First-principles data

Formula & Space group & System & Method & Remark & Work function [eV] & experiment \\
\hline
ordered In0.5Ga0.5Bi & - & slab model of the (001) surface, around 15 Å in thickness & r2SCAN & - & 4.52 & - \\
InAg3 & - & slab model of the (111) surface, around 10 Å in thickness & LDA & - & 4.71 & - \\
ZrC & - & slab model of the (110) surface, ~8 Å thick, outermost Zr replaced by Ti & PBEsol & - & 4.12 & - \\
(111) bcc K surface & - & 12.0 Å slab & r2SCAN & - & 2.13 & K (Im-3m): work function 2.3 eV (approximate) \\
(110) CoMoSi surface & F-43m & 9.7 Å slab & RPBE & - & 4.36 & - \\
Ga2AlIn3S3Se3 & - & As-for-Se substitution (As_{Se}) in a sheet, 1 out of 9 & PBEsol & doubtful & 5.29 & - \\
(100) Fe2BaP2 surface & I4/mmm & 7.6 Å slab & PBEsol & doubtful & 3.92 & - \\
(110) L21 Co2MnSi surface & - & 3.9 Å slab & PBEsol & - & 4.75 & - \\
(010) ordered Hf0.5Ti0.5Ge surface & Amm2 & 7.6 Å slab & vdW-DF2 & - & 3.78 & - \\
(001) rocksalt NbC surface & - & 11.2 Å slab & PBE & - & 3.65 & NbC (Fm-3m): work function 4.02 eV (298 K) \\
(110) AlPt surface & P4/mmm & 6.8 Å slab & PBEsol & - & 4.87 & - \\
NbSi2 & - & (0001) film, about 13 Å thick, with Mo for the outermost Nb & LDA & - & 4.69 & - \\
1T-CrTe2 & - & 2D sheet, layer count 4 & optB88-vdW & - & 5.32 & - \\
TiNbRu2 & Fm-3m & (110) surface, 6.6 Å film & r2SCAN & - & 4.58 & - \\
W2RuZr3Si3 & - & slab model of the (010) surface, thickness ≈ 12 Å, indexed as {10-10} in the underlying hexagonal cell, C substituted for the outermost Si & revPBE & - & 2.66 & - \\
(010) B33 NiZr surface & - & 15.0 Å slab & PBE & - & 3.61 & - \\